1. rock-salt CsF [Fm-3m]: PBE+D3(BJ) calculated band gap 5.4 eV; vs lab value: band gap 9.8 eV (single crystal, direct)
2. GeSc [Cmcm, No. 63], (001) facet, 16.8 Å thin film: PBEsol calculated band gap 0.0 eV